DFT results

indium gallium zinc oxide (R3m), Bi substituting for Zn, in the growth that favours it most, with chemical potentials relative to the elements of 0 eV for Bi and -1.15 eV for Zn by r2SCAN with HSE06 band edges + a hydrogenic model with r2SCAN's band mass (remark: not checked against measurements) -> charge-state 0 formation energy (E$_{F}$ at the VB maximum) 1.56 eV
rhombohedral YOF (R-3m), Mg on Y's site, in the growth that favours it most, with chemical potentials relative to the elements of -4.85 eV for Mg and -8.21 eV for Y by r2SCAN with HSE06 band edges (remark: not checked against measurements) -> charge-state +2 formation energy (E$_{F}$ at the VB maximum) 0.12 eV, charge-state +1 formation energy (E$_{F}$ at the VB maximum) 0.87 eV, charge-state 0 formation energy (E$_{F}$ at the VB maximum) 2.71 eV, charge-state -1 formation energy (E$_{F}$ at the VB maximum) 3.94 eV, ΔH$_{f}$ (E$_{F}$ = E$_{VBM}$ + E$_{g}$/2) 0.62 eV
YAl3N4 (Cm), interstitial Ru, an ordered alloy, in the growth that favours it most, with chemical potentials relative to the elements of 0 eV for Ru by r2SCAN with HSE06 band edges (remark: a lower state may be missing; an unsure finite-size correction; the guest may have taken a host atom's site; not checked against measurements) -> charge-state +4 formation energy (E$_{F}$ at the VB maximum) -2.61 eV
hexagonal boron nitride, Ir substituting for B, with the pure elements as reservoirs by HSE (remark: a hybrid suits this metal reservoir poorly; not checked against measurements) -> charge-state -2 formation energy (E$_{F}$ at the VB maximum) 16.59 eV, charge-state -3 formation energy (E$_{F}$ at the VB maximum) 21.79 eV